Computed values

At the DFT (r2SCAN) level, a (211)-oriented Heusler Co2FeSi surface shows a WF of 4.31 eV.
At the HSEsol level, SrBi2O6 (P-31m) shows a net spin moment of 0.00 Bohr magnetons per atom.